According to HSE06, the point defect C_O in β-gallium sesquioxide (on O bonded to 3 Ga at 1.91 Å on average, magnetization 1 μB per cell at charge +3 and 0 μB per cell at charge +2, not the lowest-energy form at charge +3) (remark: it has rearranged away from the named sites; one charge is never the lowest (negative U)) has a (3+/2+) level relative to the valence band maximum of 1.64 eV and a (3+/2+) level's depth below the conduction band minimum of 2.57 eV.

At the r2SCAN with HSE06 band edges level, the point defect Sn_Ta in orthorhombic tritantalum pentanitride (site 8f (6 × N, mean bond length 2.09 Å)) (remark: this method missed its lab check) shows a (3+/-) level relative to the valence band maximum of 0.46 eV and a (3+/-) level's depth below the conduction band minimum of 1.81 eV.

At the HSE06 level, interstitial Si in zinc-blende ZnSe (F-43m) (remark: a lower state may be missing; the guest may have taken a host atom's site; the host's gap may be too narrow; this method missed its lab check) shows a (4+/2+) level relative to the valence band maximum of 0.60 eV and a (4+/2+) level's depth below the conduction band minimum of 1.82 eV.

According to HSE06, Li on W's site in 2H-WS2 (P63/mmc) (remark: a less sure level) has a (0/-) level relative to the valence band maximum of 0.21 eV, a (0/-) level's depth below the conduction band minimum of 1.38 eV, a (-/2-) level relative to the valence band maximum of 1.00 eV and a (-/2-) level's depth below the conduction band minimum of 0.59 eV.

According to dielectric-dependent range-separated hybrid r2SCAN, Se_S in free-standing monolayer 1T-ZrS2 (remark: the defect holds the carrier little better than the perfect sheet does; no stable state was found at the charge between them; a charge is only barely stable; such values missed their lab check) has a (2+/0) level relative to the valence band maximum of 0.38 eV, a (2+/0) level's depth below the conduction band minimum of 2.48 eV and an ε(+2/0) − E_vac of -7.13 eV.

According to HISS, the point defect V_La in hexagonal lanthanum sesquioxide (#164) (total magnetic moment 1 μB for q = 0 and 0 μB for q = -1, metastable configuration at q = 0) (remark: the same atoms are lower as another defect; the host itself traps this carrier about as well; this method missed its lab check) has a (0/-) level relative to the valence band maximum of 1.25 eV and a (0/-) level's depth below the conduction band minimum of 4.64 eV.

At the r2SCAN+rVV10 on r2SCAN geometries level, a single Pb atom inserted into an organosilicate glass network (SiCOH) with a 2:3 ratio of methyl groups to Si atoms (averaged over the lowest-energy site in each cell) (remark: not checked against measurements; the glass is a bond-switching model) shows a (2+/+) level relative to the valence band maximum of 2.01 eV and a (+/0) level relative to the valence band maximum of 3.44 eV.

According to r2SCAN+rVV10, a vacancy of Mo in free-standing monolayer MoS2 (2H) under 2% biaxial compression (remark: such values missed their lab check) has a (-/2-) level relative to the valence band maximum of 2.12 eV, a (-/2-) level's depth below the conduction band minimum of -0.10 eV and an ε(-1/-2) − E_vac of -3.98 eV.

According to HSE06, the point defect Ag_Ga in indium gallium zinc oxide (InGaZnO4) (#10) (cation-ordered structure, total magnetic moment 1 μB for q = -1 and 0 μB for q = -2) has a (-/2-) level relative to the valence band maximum of 2.69 eV and a (-/2-) level's depth below the conduction band minimum of 0.33 eV.

According to PBEsol on r2SCAN geometries, an extra Al atom in amorphous Si4O5N2 (mean over cells' lowest sites) (remark: not checked against measurements; a learned potential made the glass) has a (3+/+) level relative to the valence band maximum of 0.00 eV.

According to r2SCAN with HSE06 band edges, the point defect As_i in zinc-blende Ge0.5Si0.5 (#216) (remark: a lower state may be missing) has a (+/0) level relative to the valence band maximum of 0.46 eV, a (+/0) level's depth below the conduction band minimum of 0.63 eV, a (0/-) level relative to the valence band maximum of 0.74 eV and a (0/-) level's depth below the conduction band minimum of 0.35 eV.

According to DD-r2SCAN, the point defect Mo_Ga in wurtzite gallium mononitride (ground-state configuration in each charge state) (remark: not checked against measurements) has a (2+/+) level relative to the valence band maximum of 1.35 eV, a shift per unit pressure of the (+2/+1) defect level measured from the valence band edge, E_T − E_V of -4 meV/GPa and a pressure coefficient of E_C − ε(+2/+1) of 41 meV/GPa.

At the r2SCAN with HSE06 band edges + a hydrogenic model with r2SCAN's band mass level, the point defect Ce_In in wurtzite indium mononitride (remark: an unsure finite-size correction; less sure for a partly filled d or f shell; this method missed its lab check) shows a (+/0) level relative to the valence band maximum of 0.67 eV and a (+/0) level's depth below the conduction band minimum of 0.01 eV.

According to r2SCAN with HSE06 band edges, the point defect Cd_Ge in ordered Ge0.25Si0.75 (#115) (alloy with an ordered atomic arrangement) (remark: a charge may not be stable; this method missed its lab check) has a (-/2-) level relative to the valence band maximum of 0.80 eV and a (-/2-) level's depth below the conduction band minimum of 0.12 eV.

According to HSE06, the point defect F_O in ordered Hf0.5Zr0.5O2 (#7) (chemically ordered alloy, most stable configuration at every charge state) (remark: not checked against measurements) has a (0/-) level relative to the valence band maximum of 5.34 eV, a shift per unit pressure of the (0/-1) defect level measured from the valence band edge, E_T − E_V of 11 meV/GPa and a pressure coefficient of E_C − ε(0/-1) of 0 meV/GPa.

According to rev-vdW-DF2, C adatom on freestanding monolayer 1T-PtSe2 (remark: the same atoms are lower as another defect; such values missed their lab check) has a (+/0) level relative to the valence band maximum of 0.13 eV, a (+/0) level's depth below the conduction band minimum of 1.17 eV, an ε(+1/0) − E_vac of -5.73 eV, a (0/-) level relative to the valence band maximum of 1.39 eV, a (0/-) level's depth below the conduction band minimum of -0.09 eV and an ε(0/-1) − E_vac of -4.47 eV.

At the r2SCAN with HSE06 band edges level, the point defect Bi_Ga in ZB gallium monoarsenide (remark: spin-orbit coupling matters here, and is left out) shows a (+/0) level relative to the valence band maximum of 0.77 eV and a (+/0) level's depth below the conduction band minimum of 0.58 eV.

At the G₀W₀@r2SCAN + r2SCAN relaxation energies level, the point defect C_i in ferroelectric lithium metatantalate (#161) (remark: a lower state may be missing; the host's gap is unsure; not converged with the cell's size; not checked against measurements) shows a (0/-) level relative to the valence band maximum of 4.40 eV and a (-/2-) level relative to the valence band maximum of 4.56 eV.

According to r²SCAN, a substitutional nitrogen impurity (N_O) in an amorphous oxide of In and Zn in the atomic ratio 5:1 (3-fold O site, pre-defect bonds to In of 2.04/2.07/2.11 Å) (remark: a learned potential made the glass; not checked against measurements, and a related check on crystals missed; one site in one model) has a (+/-) level relative to the valence band maximum of 1.00 eV.

According to HSE06, the point defect Ti_Si in diamond cubic elemental silicon (ground-state configuration in each charge state) has a (0/-) level relative to the valence band maximum of 0.94 eV, a shift per unit pressure of the (0/-1) defect level measured from the valence band edge, E_T − E_V of 5 meV/GPa and a pressure coefficient of E_C − ε(0/-1) of -23 meV/GPa. In the lab, Si (Fd-3m) shows a defect level above the valence band of 0.26 eV (for Ti, acceptor).

According to HSE06, the point defect Gd_Si in silicon carbodiimide nitride (Si2CN4) (#41) (remark: the carriers may be the host's own; a charge may not be stable; the host's gap may be too narrow; not checked against measurements; 4f levels left out) has a (3+/0) level relative to the valence band maximum of 0.36 eV and a (3+/0) level's depth below the conduction band minimum of 5.45 eV.

According to HSE06, the point defect V_Si in hafnium(IV) silicate (HfSiO4) (#141) (total magnetic moment 4 μB for q = +2 and 3 μB for q = +1, metastable configuration at q = +1) (remark: the same atoms are lower as another defect) has a (2+/+) level relative to the valence band maximum of 0.54 eV and a (2+/+) level's depth below the conduction band minimum of 6.71 eV.

At the r2SCAN+rVV10+SOC level, N2 on Se's site in free-standing monolayer 2H-MoSe2 (remark: the same atoms are lower as another defect; such values missed their lab check) shows a (+/0) level relative to the valence band maximum of 0.08 eV, a (+/0) level's depth below the conduction band minimum of 1.38 eV, an ε(+1/0) − E_vac of -5.40 eV, a (0/-) level relative to the valence band maximum of 1.55 eV, a (0/-) level's depth below the conduction band minimum of -0.09 eV and an ε(0/-1) − E_vac of -3.93 eV.

According to DD-RSH-CAM, the point defect P_Se in diarsenic triselenide (As2Se3) (#12) (Wyckoff position 4i, 3-fold coordinated by As, average bond length 2.64 Å) (remark: this method missed its lab check) has a (+/-) level relative to the valence band maximum of 0.17 eV and a (+/-) level's depth below the conduction band minimum of 0.77 eV.